Simulation summary

| crystal | space group | system | functional | result |
|---|---|---|---|---|
| La3YSnSe3 | Pm-3m, #221 | element: La | r²SCAN+rVV10 | Vzz(La) -11.26 10²¹ V/m²; EFG asymmetry parameter η at La 0.00; CQ(¹³⁹La) 56.10 MHz; highest ¹³⁹La NQR frequency 12.02 MHz |
| SrLa3InSe3 | Pm-3m, #221 | element: La | r²SCAN+rVV10 | Vzz(La) -8.29 10²¹ V/m²; EFG asymmetry parameter η at La 0.00; CQ(¹³⁹La) 41.27 MHz; highest ¹³⁹La NQR frequency 8.84 MHz |
| LaRuGe | P4/nmm, #129 | - | r²SCAN+rVV10 | Vzz(La) -4.46 10²¹ V/m²; EFG asymmetry parameter η at La 0.00; highest ¹³⁹La NQR frequency 4.76 MHz |
| CaLaRu4Si4 | P4/mmm, #123 | - | r²SCAN+rVV10 | Vzz(La) -21.11 10²¹ V/m²; EFG asymmetry parameter η at La 0.00; highest ¹³⁹La NQR frequency 22.54 MHz; CQ(¹³⁹La) 105.17 MHz |